Computed values

Task: estimate the ωB97M-V//ωB97X-D3(BJ) result for gaseous VCl3(OSiMe3) (name: trichloro(trimethylsiloxo)vanadium).
Answer: V 3d contribution to the orbital occupied by the extra electron at the optimized anion geometry 72 %, Cl 3p contribution to the orbital occupied by the extra electron at the optimized anion geometry 17 %, O 2p contribution to the orbital occupied by the extra electron at the optimized anion geometry 6 %, share of the attached electron's orbital in the relaxed anion not accounted for by the isolated atoms' occupied shells 4 % and r_rms (added-electron orbital, anion at its optimized geometry) 1.4 Å